formula & symmetry & method & average distance from the In site to its 12 nearest neighbors [angstrom] \\
\hline
Ag3Cu3In2 & Pm & GGA-PBE & 2.891 \\